DFT results

Task: estimate the PBEsol result for Ta3VC4 [Pmmm, orthorhombic] (in the Ta3NbC4 lattice).
Answer: DOS near E_F (about ±0.2 eV) 0.410 states/eV per atom

Q: What does LDA give for TiNiSi2 [P4/mmm, tetragonal] ((001) biaxial strain, ε = -1.5%)?
A: The DOS near E_F (about ±0.2 eV) is 0.494 states/eV per atom, the E(ε) − E(0) is 5.157 meV atom⁻¹ and the mean in-plane stress (negative in compression) is -4.878 GPa.

Task: estimate the r²SCAN result for SnPb2CGe2 [P3m1, trigonal].
Answer: DOS near E_F (about ±0.2 eV) 0.392 states/eV per atom

Q: What does LDA give for Ni2CuSn [F-43m, cubic] (at p = 4.5 GPa)?
A: The DOS near E_F (about ±0.2 eV) is 0.514 states/eV per atom and the average band velocity magnitude at E_F is 6.527 10⁵ m/s.

Task: estimate the PBE result for Hf4PtMg [C2/m, monoclinic].
Answer: DOS near E_F (about ±0.2 eV) 0.658 states/eV per atom

Task: estimate the PBEsol result for Ti2SiGe [Pmma] (-1% biaxial strain in the (010) plane).
Answer: DOS near E_F (about ±0.2 eV) 0.540 states/eV per atom, E(ε) − E(0) 1.377 meV atom⁻¹ and mean in-plane stress (negative in compression) -1.236 GPa

Q: What does LDA give for MnP-type VAs [Pnma, orthorhombic] ((010) biaxial strain, ε = +2%)?
A: The DOS near E_F (about ±0.2 eV) is 0.643 states/eV per atom.

Q: What does vdW-DF-C09 give for WHfS2Te2 [P-6m2] (-2% biaxial strain in the (0001) plane)?
A: The DOS near E_F (about ±0.2 eV) is 0.514 states/eV per atom.

Task: estimate the PBEsol result for ScNbNi2 [Pm] (+2.4% uniaxial strain along [100], other dimensions held).
Answer: DOS near E_F (about ±0.2 eV) 0.807 states/eV per atom, average band velocity magnitude at E_F 1.940 10⁵ m/s, E(ε) − E(0) 3.833 meV atom⁻¹ and σ (uniaxial, tension positive) 3.555 GPa

Task: estimate the r²SCAN result for GaGe2InTe5 [P3m1, trigonal] (in the ScGe2InTe5 lattice).
Answer: DOS near E_F (about ±0.2 eV) 0.280 states/eV per atom

Q: What does PBE give for MoReSe4 [P-6m2, hexagonal] (at p = 3 GPa)?
A: The DOS near E_F (about ±0.2 eV) is 0.527 states/eV per atom.

Task: estimate the r²SCAN result for Bi2RuAlO6 [P4/mmm, tetragonal].
Answer: DOS near E_F (about ±0.2 eV) 0.213 states/eV per atom, near-E_F spin polarization -62.20 % and maximum local spin moment 0.949 Bohr magnetons

Q: What does r²SCAN give for Ta3Mn3Sb2 [Pmm2]?
A: The DOS near E_F (about ±0.2 eV) is 0.879 states/eV per atom, the near-E_F spin polarization is 3.81 % and the maximum local spin moment is 3.242 Bohr magnetons.

Task: estimate the LDA result for ReSTe [P-6m2, hexagonal] (at p = 4 GPa).
Answer: DOS near E_F (about ±0.2 eV) 0.839 states/eV per atom

Task: estimate the PBE result for cubic WC.
Answer: DOS near E_F (about ±0.2 eV) 0.540 states/eV per atom, polycrystalline shear modulus in the Voigt-Reuss-Hill approximation 167.1 GPa, elastic modulus C12 181.6 GPa, elastic modulus C44 117.1 GPa, Poisson's ratio (Hill) 0.302 and aggregate compressional wave velocity V_P 6.181 km s⁻¹
Experiment gives WC (P-6m2) a longitudinal speed of sound of 7.04 km/s (ceramic, hot-pressed, 2.8 wt% W2C, about 1% porosity). Experiment gives WC (hexagonal, P-6m2) a Poisson's ratio of 0.22. Experiment gives WC (δ-WC, hexagonal, P-6m2) a shear modulus of 274 GPa.

Q: What does RPBE give for Ir2Cu [I4/mmm, tetragonal]?
A: The DOS near E_F (about ±0.2 eV) is 1.009 states/eV per atom and the average band velocity magnitude at E_F is 3.574 10⁵ m/s.